Simulation summary

crystal & case & functional & remark & result \\
\hline
amorphous In-Ga-Zn-O (In:Ga:Zn = 1:3:6) & Zn atom (neighbours O at 1.85, 1.88 and 1.92 Å; nearest metal Zn at 2.89 Å; 4.51 Å from the defect) at an O vacancy (charge +1; the missing O was bonded to 2 Ga and 1 Zn; nearest metals Ga at 1.7 Å, Ga at 1.7 Å, Zn at 2.0 Å, Zn at 3.1 Å and Zn at 3.5 Å) & HSE06 on r2SCAN geometries & a learned potential made the glass; this form is never the stable one in HSE06 & s-orbital spin population in the atom's PAW sphere 0.003 electrons; n$_p$↑ − n$_p$↓ within the atomic PAW sphere 0.003 electrons; d-projected spin population within the atomic PAW sphere 0.001 electrons \\
gas-phase dissociation W(NtBu)(NMe2) → W(NMe2) + NtBu & - & r2SCAN-D4//ωB97X-D3(BJ) & not checked against measurements; a ground state's spin is unsure & dissociation energy at 0 K 5.54 eV \\
surface-bound Ir(CH$_3$CH(CH$_2$)CH$_3$)F$_5$ on IrAl(110) with mixed aluminum–iridium termination & - & optB88-vdW//rev-vdW-DF2 & the same calculation in rev-vdW-DF2 missed its lab check; a bond is so stretched that an adsorbate may be little more than its pieces; some starts fell apart, so it may be short-lived & formation energy ΔE$_f$ with respect to solid iridium and gaseous CH$_4$, HF and H$_2$ 2.08 eV \\
cubic MgO (100) slab model (rock salt, Fm-3m, 8 cation layers, no substrate) & before adsorption & r2SCAN+rVV10 & the same calculation in HSE06 missed its lab check; the k-mesh can miss a band edge & ionization energy (IE) from the bulk VBM to the mean vacuum level of the two faces 5.46 eV \\
clean m-HfO$_2$($\bar{1}$11) & Hf atom (bonded to 4 Cl, and to 2 O of the surface) of intact adsorbed HfCl4, surface concentration Γ = 0.76 nm⁻² & PBEsol ΔSCF on r2SCAN+rVV10 geometries & not checked against measurements; partly dissociated, with a bond stretched by over 18%; less sure for a transition metal in a compound & Hf 4f7/2 binding energy shift relative to Hf bonded to 4 Cl in gas-phase HfCl$_4$ -1.98 eV \\
a-InGaZnO$_4$ functionalized with OH at 6.9 groups/nm² & Ta atom (bonded to 5 Cl, and to O of the surface) of intact adsorbed TaCl5, surface concentration Γ = 0.86 nm⁻² & HSE06 ΔSCF on r2SCAN+rVV10 geometries & not checked against measurements; one small patch, and a learned potential made the glass; the surface is metastable, as it has a lower form; at best metastable, as a reacted form is lower; a bond of the surface opens; less sure, as electrons probably drifted into a level that the hole pulls down; less sure for a transition metal in a compound & Ta 4f7/2 binding energy shift relative to Ta bonded to 5 Cl in gas-phase TaCl$_5$ -2.41 eV \\
gaseous SbO2⁺ & triplet, cation of: antimony dioxide & ωB97X-D3(BJ) & a ground state's spin is unsure & center-to-ligand Sb-O separation 1.911 angstrom; θ(O–Sb–O) 94 ° \\
H interstitial in amorphous Ga-Zn-O (Ga:Zn = 2:1) & Δμ = 0 relative to ½H$_2$, E$_F$ = CBM, sample 4 with 168 atoms & HSE06 (relaxed in HSE06) & a learned potential made the glass; not checked against measurements; includes a lasting rearrangement of the glass & formation energy of the charge -1 defect at its most stable site as an OH group with two electrons trapped alongside 0.01 eV \\